Calculated properties

amorphous Al2O3 with 7.2 OH per nm², reaction [CHO2]* + MoO2Cl2 → Cl* + [CHO2]MoO2Cl* at a full inhibitor layer of HCOOH (bound by HCOOH + OH* → CHO2* + H2O; 4.5 per nm²), 1.11 nm² cell by r2SCAN+rVV10 (remark: an unconfirmed saddle; one patch of a glass that a learned potential made; the slab has a lower form) => reacting Mo-O distance at the transition state 2.09 Å, reacting Cl-Al distance at the transition state 2.40 Å, reacting Mo-Cl distance at the transition state 2.71 Å, reacting O-Al distance at the transition state 2.29 Å
amorphous Si2N2O with 1.7 NH2, 3.4 OH and 3.4 NH per nm², reaction O-H* + MoCl5 → O-MoCl4* + HCl at a full inhibitor layer of (dimethylamino)trimethylsilane (bound by SiMe3(NMe2) + H* → SiC3H9* + C2H7N; 2.5 per nm²), less one molecule per cell,, 1.18 nm² cell by r2SCAN+rVV10 (remark: an unconfirmed saddle; one patch of a glass that a learned potential made; the slab has a lower form) => reacting Mo-O distance at the transition state 2.20 Å, reacting O-H distance at the transition state 1.04 Å, reacting Mo-Cl distance at the transition state 3.20 Å, reacting H-Cl distance at the transition state 1.84 Å, reacting H-N distance at the transition state 2.55 Å
amorphous SiO₂ film surface with an areal OH density of 4.1/nm², reaction [C5H13O2Si]* + Mo(CO)6 → [C5H13O2Si]Mo(CO)5* + CO at a full inhibitor layer of trimethoxy(propyl)silane (bound by Si(nPr)(OMe)3 + H* → SiC5H13O2* + CH4O; 2.8 per nm²), 1.45 nm² cell by r2SCAN+rVV10 (remark: one patch of a glass that a learned potential made; the slab has a lower form) => reacting Mo-O distance at the transition state 2.97 Å, reacting Mo-C distance at the transition state 3.04 Å
amorphous Si₃N₄, surface groups: 4.3 NH₂/nm² + 4.3 NH/nm², reaction [C2H3O2]* + MoCl5 → Cl* + [C2H3O2]MoCl4 at a full inhibitor layer of acetic acid (bound by AcOH + NH2* → C2H3O2* + NH3; 4.3 per nm²), less one molecule per cell,, 1.16 nm² cell by r2SCAN+rVV10 (remark: one patch of a glass that a learned potential made; the slab has a lower form) => reacting Mo-O distance at the transition state 2.12 Å, reacting Cl-Si distance at the transition state 2.72 Å, reacting Mo-Cl distance at the transition state 2.33 Å, reacting O-Si distance at the transition state 2.39 Å